{"formula": "(010) monoclinic AsBi₃Te₃ surface", "sg": "P2₁/m", "case": "8.6 Å film", "xc": "GGA-PBEsol", "surface energy σ [J/m2]": 0.3}
{"formula": "CuIrRu", "case": "(101) slab, about 10 Å thick", "xc": "HSE06", "calculated band gap Eg [eV]": 0.0}
{"formula": "orthorhombic Al₄As₂NP", "sg": "Pmm2", "case": "O(N) center, 1 in 4", "xc": "LDA", "density of electronic states g(E) within roughly 0.4 eV on either side of the Fermi level [states/eV per atom]": 0.086}
{"formula": "monoclinic Co₄P₄Se₃Te", "sg": "Pc", "xc": "HSE06", "density [g/cm3]": 6.623, "mean distance to the closest neighbouring atom [Å]": 2.259, "lattice constant a [Å]": 5.627, "length of lattice vector b [Å]": 5.714, "unit-cell edge length c [Å]": 11.29, "β (conventional cell) [degrees]": 90.33}
{"formula": "VCuAl", "sg": "P4/nmm", "case": "Zr substituting for V, 1 in 8", "xc": "HSE06", "density of electronic states g(E) within roughly 0.4 eV on either side of the Fermi level [states/eV per atom]": 0.361}
{"formula": "kotulskite (PdTe)", "sg": "P63/mmc", "case": "Nb substituting for Pd, 1 in 16", "xc": "GGA-PBEsol", "density of electronic states g(E) within roughly 0.4 eV on either side of the Fermi level [states/eV per atom]": 0.567}
{"formula": "tetragonal Ga₂SSe₂", "sg": "I4₁md", "xc": "r²SCAN", "calculated largest spacing between adjacent energy levels near the Fermi level [eV]": 2.324, "calculated HOMO-LUMO gap [eV]": 2.324}
{"formula": "(010) monoclinic Cd₂Hg₂STe₃ surface", "sg": "Cm", "case": "4.5 Å film", "xc": "HISS", "remark": "doubtful: it includes the strain energy of another functional's geometry", "surface energy σ [J/m2]": 0.2}
{"formula": "tetragonal CoIr", "sg": "I4₁/amd", "xc": "HISS", "calculated band gap Eg [eV]": 0.0}
{"formula": "trigonal C₃Hf₂Nb", "sg": "P3̄m1", "case": "Ti(Nb) center, 1 in 4", "xc": "rev-vdW-DF2", "density of electronic states g(E) within roughly 0.4 eV on either side of the Fermi level [states/eV per atom]": 0.236}
{"formula": "In₂Ti₃", "case": "(101̄1) slab, about 8 Å thick ({411} on the underlying cubic axes), with Al for the outermost In", "xc": "LDA", "net magnetization [μB per atom]": 0.4}
{"formula": "Y2Ir4CuP3", "sg": "P-4m2", "case": "neutral P vacancy (4-fold site), 40-atom cell", "xc": "GGA-PBEsol", "density of electronic states g(E) within roughly 0.4 eV on either side of the Fermi level [states/eV per atom]": 0.378}
{"formula": "Ti4NiGaN2", "sg": "P-6m2", "case": "In substituting for Ga, 1 in 4", "xc": "r²SCAN", "ΔE_sub [eV]": 0.7}
{"formula": "rhombohedral AlCoF₆", "sg": "R3̄", "case": "Hg(Al) center, 1 in 4", "xc": "r²SCAN+rVV10", "remark": "doubtful: the run may have ended in a false, metastable or unconverged electronic or spin state", "density of electronic states g(E) within roughly 0.4 eV on either side of the Fermi level [states/eV per atom]": 0.274, "near-EF spin polarization [%]": -58.72, "largest atomic spin magnetic moment [μ_B]": 3.328}
{"formula": "(110) tetragonal CaN₂Si surface", "sg": "I4̄2d", "case": "3.7 Å film", "xc": "HSE06", "electron affinity [eV]": 1.6}
{"formula": "tetragonal EuRu₂Si₂", "sg": "I4/mmm", "xc": "r²SCAN", "aggregate shear-wave velocity VS [km/s]": 3.115, "θD^el [K]": 396.2}
{"formula": "TlMnAsI6", "sg": "P312", "case": "(11-20) surface, 11.0 Å film", "xc": "HSE06", "ionization potential (IP) [eV]": 6.4}
{"formula": "monoclinic Al₃As₆Ga₅P₂", "sg": "Pm", "case": "V(P)× center (next to 2 Al and 2 Ga), 32-atom cell", "xc": "GGA-PBEsol", "calculated HOMO-LUMO gap [eV]": 0.000}
{"formula": "Ba3Au2In7", "sg": "R-3m", "xc": "HSE06", "remark": "doubtful: it includes the strain energy of another functional's geometry", "formation energy [eV per atom]": -0.5}
{"formula": "monoclinic Sb₁₆Se₅Te", "sg": "P2/m", "xc": "r²SCAN+rVV10", "mean atomic volume [Å³/atom]": 30}
{"formula": "RuO2", "sg": "Pa-3", "xc": "WC", "density of electronic states g(E) within roughly 0.4 eV on either side of the Fermi level [states/eV per atom]": 0.544}
{"formula": "rhombohedral Cd₅MgS₆", "sg": "R3", "case": "Cu(Cd) center (site 3 of 3), 1 in 20", "xc": "r²SCAN+D3(BJ)", "total spin magnetic moment of the cell [μ_B]": 1, "largest atomic spin magnetic moment [μ_B]": 0.450}
{"formula": "Sr2Ag4In3Al", "sg": "P-4m2", "case": "neutral In-on-Ag antisite (site 1 of 3), 30-atom cell", "xc": "vdW-DF-cx", "density of electronic states g(E) within roughly 0.4 eV on either side of the Fermi level [states/eV per atom]": 0.477}
{"formula": "trigonal HgS₅SeZn₅", "sg": "P3m1", "case": "Cl(S) center (site 5 of 5), 1 in 20", "xc": "r²SCAN", "lattice constant a [Å]": 3.904, "unit-cell edge length c [Å]": 19.45, "⟨dNN⟩ (dopant site, 4-fold coordination) [Å]": 2.582, "relative variation of the volume per atom [%]": 1.488}